DFT results

Compound	Case	Theory	Remark	⁸⁹Y isotropic hyperfine coupling constant [MHz]	A_dip(⁸⁹Y) (A∥ = A_iso + 2A_dip) [MHz]
α-alumina	missing oxygen atom neighboring yttrium on the aluminum site, charge +1, spin 1/2, about C1 symmetry, nucleus: Y with 9 O at 2.07 to 3.04 Å, part of the defect, 3.06 Å from the atom with the most spin	DFT-HSE06	the isotropic part lacks core polarization	-140	-12.4